Calculated properties

Task: estimate the RPBE//rev-vdW-DF2 result for atomic bromine adsorbed on the Si-terminated (112) surface of tetragonal WSi2 with 14.5 preadsorbed silicon atoms per nm² (surface cell area 1.24 nm²) (remark: the same calculation in rev-vdW-DF2 missed its lab check on clean surfaces; the search may have missed a lower arrangement of the layer).
Answer: adsorption energy (negative values indicate binding) -2.79 eV and adsorption energy difference from the bare surface (positive if weaker) 0.13 eV

Task: estimate the r2SCAN with a full core hole result for an O atom (neighbours Ga at 1.88 Å (which has 4 O), Ga at 1.93 Å (4 O), In at 2.12 Å (6 O); 2.1 Å from the defect) at an O vacancy (charge +2; the missing O was bonded to 3 In and 1 Ga; nearest metals Ga at 2.3 Å, In at 2.3 Å, In at 2.4 Å, In at 2.7 Å and Ga at 2.9 Å) in amorphous In-Ga oxide (In:Ga = 1:2) (1 eV broadening, energy scale calibrated to ZnO's measured peak) (remark: not checked against measurements; a learned potential made the glass).
Answer: O K-edge absorption cross section at the 1st of 2 peaks 1.27 Mb and O K-edge XANES peak height (absolute cross section, 2nd of 2 peaks) 0.83 Mb

Q: What does dielectric-dependent r2SCAN hybrid on r2SCAN geometries give for Cd-site Na at a perfect (undissociated) screw dislocation in cadmium telluride (CdTe) in F-43m, cubic (Burgers vector 1/2⟨110⟩, line along ⟨110⟩, core structure: shuffle set, in the middle of a six-membered ring, one defect per 18.5 Å of line) (remark: the same calculation in r2SCAN missed its lab check in Si)?
A: The dislocation binding energy of the defect with charge -1, positive if attractive is 0.59 eV.

Q: What does HSE06 on r2SCAN+rVV10 geometries give for (La, Nb):HfO2, antipolar orthorhombic Pbca, La/(all cations) = 6.25%, Nb/(all cations) = 6.25% (+2% biaxial strain relative to the polar phase's (001) plane, lowest-energy orientation for this phase, one Hf28La2Nb2O64 SQS cell) (remark: not checked against measurements)?
A: The energy of the highest filled state with respect to the polar Pca2_1 film's, with the anions as the alignment reference is 0.07 eV and the CBM relative to the polar Pca21 film's CBM, anion-aligned is -0.17 eV.

Task: estimate the DFT-r2SCAN result for an In atom (bonded to 6 O; 2.99 Å from the defect) at interstitial H (charge -1; as a hydroxyl; nearest metals In at 2.5 Å, In at 2.5 Å, Zn at 2.5 Å, In at 2.8 Å and In at 3.0 Å) in amorphous indium gallium zinc oxide with an atomic ratio of In:Ga:Zn = 4:1:1 (remark: not checked against measurements; a learned potential made the glass; metals trap two of the electrons, and in HSE06 such forms are almost never as stable as charge +1; includes a lasting rearrangement of the glass; without the cell's charged background, about 0.2 eV higher per unit of positive charge; with the core hole its sign may differ).
Answer: initial-state In 1s core-level binding energy shift relative to the In average in the defect-free film -0.32 eV and initial-state ΔBE(In 1s) vs. the same atom without the defect 0.27 eV

Task: estimate the r2SCAN+rVV10 result for a surface Ta atom (bonded to 5 N, and to O of the adsorbate; 0.2 Å below the adsorbate-free surface's top heavy atom) beside intact adsorbed MoOCl4 on distorted form of the adsorbate-free c-TaN(100) surface (surface coverage 0.65 nm⁻²) (remark: the thin slab distorts; the surface is metastable, as it has a lower form; partly dissociated, with a bond stretched by over 18%; at best metastable, as a reacted form is lower).
Answer: length of the shortest tantalum–nitrogen bond 2.21 Å, longest Ta–N bond 2.51 Å and Ta(surface)-O(adsorbate) bond distance 1.85 Å

Q: What does r2SCAN+rVV10 give for one Ne atom on free-standing monolayer 1H-MoS2 with two neighbouring S vacancies in the upper face (in its physisorption well on the upper side)?
A: The net magnetic moment is 0.00 μ_B.

Task: estimate the ωB97X-D3(BJ) result for the product complex (PC) for WOF3I + HI → WOF2I2 + HF (protolysis, gas phase) (total electron spin 0).
Answer: entropy minus the summed entropies of the isolated reactants, all at 1 bar and 298 K -137.8 J/(mol K) and net Hirshfeld charge on the first reactant moiety -0.09 e

Task: estimate the DFT-HSE06 result for Mg on Al's site next to a vacancy of N in wurtzite AlN in P63mc (charge -1, spin 1/2, about Cs symmetry, nucleus: N with 4 Al at 1.87 to 1.91 Å, 4.87 Å from the atom with the most spin, mean of 2 alike).
Answer: ¹⁴N HFC principal value Aii (lowest in magnitude) 19.6 MHz, intermediate-magnitude principal value of the ¹⁴N hyperfine tensor 19.8 MHz, principal ¹⁴N hyperfine coupling constant of largest magnitude 25.3 MHz and part of the ¹⁴N hyperfine constant a_iso due to core-electron spin polarization -1.41 MHz

Task: estimate the r2SCAN ΔSCF on r2SCAN+rVV10 geometries result for a surface Hf atom (bonded to 5 O and H, and to C of the adsorbate; 0.8 Å below the adsorbate-free surface's top heavy atom) beside intact adsorbed GaMe3 on clean monoclinic HfO2(001) surface (surface coverage 0.95 nm⁻²) (remark: its lab check passed, but had no case like this; the surface is metastable, as it has a lower form; less sure for a transition metal in a compound).
Answer: hafnium 4f7/2 core-electron binding energy shift (ΔCEBE) from the same level in the substrate 0.03 eV, Hf 4f7/2 BE shift from the substrate line (initial-state part only) 0.01 eV and final-state (screening) contribution to the Hf 4f7/2 binding energy shift from the substrate line 0.02 eV

Task: estimate the r2SCAN on HSE06 geometries result for yttrium-site copper in bixbyite yttrium oxide (charge 0, spin 1, on the Y site with 6 O at a mean 2.28 Å, about S6 symmetry, nucleus: O with 1 Cu at 2.13 Å and 3 Y at 2.28 to 2.32 Å, 2.13 Å from the atom with the most spin, mean of 6 alike) (remark: in a test radical the isotropic part was over 25% off the all-electron value).
Answer: ¹⁷O isotropic hyperfine coupling constant -25.0 MHz and ¹⁷O dipolar hyperfine coupling T (A∥ = a_iso + 2T) -13.6 MHz

Q: What does r2SCAN+rVV10//rev-vdW-DF2 give for the reaction MoHCp(CO)3* → MoH(CO)3* + (Cp)* on Mo(110) precovered with 9.1 NH per nm² (1.75 nm² cell) (remark: the same calculation in rev-vdW-DF2 missed its lab check on clean surfaces' barriers; the layer has a lower arrangement that the search missed; the barrier may be far too high, as the path may not begin at the reactant's lowest pose; only an estimate, as no saddle converged; the clean surface's value is doubtful)?
A: The ΔΔE_TS (covered − clean, each vs. gas phase) is 1.87 eV.

Task: estimate the r2SCAN+rVV10 result for the reaction Sr(NH3)* + 2 F* → Sr vacancy + SrF2(NH3)(g) at a top Sr atom (originally bonded to 7 F) on SrF2 (111) (1.29 nm² surface cell) (remark: not checked against measurements).
Answer: energy cost of releasing the etch product from the surface into the gas phase 6.48 eV

Q: What does r2SCAN-D4/SMD//B3LYP-D4 give for the aqueous cleavage of the Si-H bond of SiH-H on an edge of a ten-atom cage cut from silicon and capped with H, as on a (100) face (a cluster model of silicon) by water (helped by H3PO4) (3 more waters included explicitly, 1 mol dm⁻³ etchant, proceeds directly with no adduct) (remark: this method missed its lab check)?
A: The Gibbs free energy barrier at 25 °C (largest rise from the reactants or any preceding minimum) is 127.2 kJ/mol and the base-10 logarithm of the per-bond Eyring rate in s⁻¹ at 25 °C and an etchant concentration of 1 mol L⁻¹ is -9.5.

Q: What does DFT-HSE06 give for a tantalum interstitial defect in alpha-gallium nitride (N↑ − N↓ equivalent to 1 μB at q = +2 and 0 μB at q = +1, higher-lying local minimum at q = +2) (remark: the same atoms are lower as another defect; other motions may carry the capture; such barriers missed their lab check, and real ones can be far lower)?
A: The hole capture barrier from Marcus theory (initial charge state +1) is 0.44 eV.

Q: What does ωB97M-V/SMD//B3LYP-D4 give for the fifth transition state in the aqueous cleavage of the Ge-N bond of GeF3-NH2 (a cluster model of the oxidised surface of a nitride of Ge) by HF2⁻ (3 further explicit waters, etchant at 1 mol/L, associative path; at this point: Ge-N breaks)?
A: The WBI(Ge–N_leaving) is 0.04, the IAO atomic charge at the Ge centre is 1.89 e and the IAO charge q(N) of the leaving atom is -0.88 e.